We ran r2SCAN+rVV10 on the Fm-3m Al(111)/C2/m Y2Si2O7(010) interface, lattice match 3 (remark: this method failed a lab check: work of separation) and found that its work of separation is 1.03 J/m^2.
When the interface between Nb(110) and baddeleyite-type HfO2(001) is calculated with r2SCAN+rVV10, the interfacial distance is 1.47 Å.
We ran HSE06 + spin-orbit coupling on GaAs0.25P0.75/Al0.375Ga0.625As on GaAs(001) and found that its E_c(Al0.375Ga0.625As) - E_c(GaAs0.25P0.75) is 0.144 eV, its E_v(GaAs0.25P0.75) - E_v(Al0.375Ga0.625As) is 0.0184 eV, its theoretical band gap of GaAs0.25P0.75 is 1.65 eV and its theoretical band gap of Al0.375Ga0.625As is 1.81 eV.
We ran r2SCAN+rVV10 with HSE06 band edges on Fd-3m Si(110) contacted by Cmcm YSi(111) (remark: this method failed a lab check: a barrier's change between two metals on one substrate) and found that its electron Schottky barrier is 0.758 eV and its hole Schottky barrier is 0.358 eV.
We ran r2SCAN with HSE06 band edges on Tl on amorphous Al2O3 (remark: a learned potential made the glass; doubtful) and found that its hole Schottky barrier is 4.59 eV.
When Im-3m K(110) on Pnma GdGaO3(100) is calculated with r2SCAN+rVV10 with HSE06 band edges (remark: this method failed a lab check: a barrier's change between two metals on one substrate; 4f levels left out), the electron Schottky barrier is 1.18 eV and the hole Schottky barrier is 4.64 eV.
We ran r2SCAN+rVV10 on the P4/mmm TiAl(101)/Pm-3m Ca3PN(100) interface, lattice match 4 (remark: this method failed a lab check: work of separation) and found that its work of separation is 1.85 J/m^2.
We ran r2SCAN+rVV10 on monazite-type CaSO4 [P21/c] and found that its bulk modulus B_0 is 82 GPa. Experimentally, CaSO4 (anhydrite, Cmcm) has a bulk modulus of 56.1 GPa.
When a SnS2/PbI2 heterobilayer is calculated with r2SCAN+rVV10, the binding energy E_b is 9.82 meV/Å², the interlayer distance is 3.60 Å and the interfacial dipole step ΔV is 0.0442 eV.
We ran HSE06 + spin-orbit coupling on the junction between GaAsSb (Sb content 68.75%) and Al0.875Ga0.125As0.4375Sb0.5625 (substrate: InP(001)) and found that its E_c(Al0.875Ga0.125As0.4375Sb0.5625) - E_c(GaAs0.3125Sb0.6875) is 0.318 eV, its E_v(GaAs0.3125Sb0.6875) - E_v(Al0.875Ga0.125As0.4375Sb0.5625) is 0.511 eV, its theoretical band gap of GaAs0.3125Sb0.6875 is 0.652 eV and its theoretical band gap of Al0.875Ga0.125As0.4375Sb0.5625 is 1.48 eV.
We ran r2SCAN+rVV10 on P4/nmm WO3(001) on Pmc21 AlGaN2(100) [wurtzite (11-20)] and found that its work of separation is 0.893 J/m^2, its shortest nearest-neighbor distance across the interface is 1.85 Å and its interface dipole barrier is 0.286 eV.
When the C2/m In2Ge2O7(110)/C2/c LaNbO4(22-1) interface is calculated with r2SCAN+rVV10 with HSE06 band edges, the E_v(In2Ge2O7) - E_v(LaNbO4) is -0.961 eV and the E_c(In2Ge2O7) - E_c(LaNbO4) is -2.34 eV.
When the ML ZrS2/Re(10-10) interface is calculated with r2SCAN+rVV10 (remark: the sheet didn't stay whole), the ideal work of separation (unrelaxed) is 2.91 J/m^2, the interlayer distance is 1.60 Å, the WF of the contact is 4.83 eV and the ΔE_vac on adding the sheet is 0.409 eV.
We ran r2SCAN+rVV10 on the ordered Ga0.5Al0.5N(10-10) surface [#156] and found that its γ_surf is 2.33 J/m^2.
When TiMo [#221] is calculated with r2SCAN, the mass density is 7.62 g/cm3, the atomization energy per atom is 5.16 eV/atom and the N(E_F) is 1.814 per eV per atom.
When the R-3m Sr2NBr(10-11)/P2_1/m ZrS3(001) interface is calculated with r2SCAN+rVV10, the work of separation is 0.425 J/m^2, the shortest nearest-neighbor distance across the interface is 3.03 Å and the interface dipole barrier is -2.16 eV.